Formula	Space group	Case	Method	Result
CeGe₂Rh₂	I4/mmm, tetragonal	-	HISS	density of states N(E) averaged over approximately E_F ± 0.2 eV 0.314 states/eV per atom
(0001) Ca₂Pd₆Sn surface	P3̄m1, trigonal	11.9 Å film	LDA	density of states N(E) averaged over approximately E_F ± 0.2 eV 0.308 states/eV per atom
Se₃V₂	Cm, monoclinic	-	PBEsol	density of states N(E) averaged over approximately E_F ± 0.2 eV 0.665 states/eV per atom; Hill shear modulus 42.43 GPa; VRH-averaged elastic modulus E 106.8 GPa; Hill-averaged Poisson ratio 0.259; v_L (polycrystal) 4.543 km s⁻¹; transverse acoustic velocity v_T in polycrystalline form 2.592 km s⁻¹
tantalum dihydride (TaH₂)	-	(111) thin film, about 10 Å thick, with O for the outermost H	PBEsol	density of states N(E) averaged over approximately E_F ± 0.2 eV 0.424 states/eV per atom
FePd₈	I4/mmm, tetragonal	-	r2SCAN+rVV10	density of states N(E) averaged over approximately E_F ± 0.2 eV 0.784 states/eV per atom; spin polarisation in the vicinity of the Fermi level -49.63 %; maximum local spin moment 3.618 Bohr magnetons
Ba₅Mg	P4/mmm, tetragonal	-	AM05	density of states N(E) averaged over approximately E_F ± 0.2 eV 1.190 states/eV per atom
GaNiV₄	Cmmm, orthorhombic	-	PBEsol	density of states N(E) averaged over approximately E_F ± 0.2 eV 0.725 states/eV per atom
TiCoAl4	-	(010) film, about 10 Å thick (on the ordered crystal's own axes), with Si for the outermost Al	r2SCAN	density of states N(E) averaged over approximately E_F ± 0.2 eV 0.592 states/eV per atom
Ta2NbWC3	R3m	(11-20) surface, 7.7 Å film	PBEsol	density of states N(E) averaged over approximately E_F ± 0.2 eV 0.667 states/eV per atom
(110) Se₄Ti₅ surface	I4/m, tetragonal	20.3 Å film	r2SCAN+SOC	density of states N(E) averaged over approximately E_F ± 0.2 eV 0.670 states/eV per atom
AsAuSn	-	(112̄0) thin film, about 8 Å thick (on the ordered crystal's own axes), with Hg for the outermost Au	HSE06	density of states N(E) averaged over approximately E_F ± 0.2 eV 0.303 states/eV per atom
AlBa₂Pt₂	R3̄m, rhombohedral	-	r2SCAN+D3(BJ)	density of states N(E) averaged over approximately E_F ± 0.2 eV 0.685 states/eV per atom
(101̄0) Ag₇Cu₂ surface	P3̄m1, trigonal	9.8 Å film	r2SCAN	density of states N(E) averaged over approximately E_F ± 0.2 eV 0.259 states/eV per atom
Mg3Ir2PdIn3	P-62m	(10-10) surface, 19.9 Å film	HSE06	density of states N(E) averaged over approximately E_F ± 0.2 eV 0.333 states/eV per atom
Ca₃Cu₄Si₂	C2/m, monoclinic	-	r2SCAN	density of states N(E) averaged over approximately E_F ± 0.2 eV 0.375 states/eV per atom
(101̄0) ScZn₂ surface	P6₃/mmc, hexagonal	9.0 Å film	vdW-DF-C09	density of states N(E) averaged over approximately E_F ± 0.2 eV 0.894 states/eV per atom